Task: estimate the LAK result for NbW6MoPt4 (Pm, #6) ((010) biaxial strain, ε = +2%).
Answer: DOS near EF (about ±0.4 eV) 0.616 states/eV per atom

Q: What does r2SCAN meta-GGA give for ordered InP0.2As0.6Sb0.2 (Cm, #8)?
A: The volume is 29.2 Å³ per atom.

Q: What does r2SCAN meta-GGA give for SrEu (Cmmm, #65)?
A: The volume is 49.8 Å³ per atom.

Task: estimate the PBE+D3(BJ) result for a sheet of CdO.
Answer: DOS near EF (about ±0.2 eV) 0.080 states/eV per atom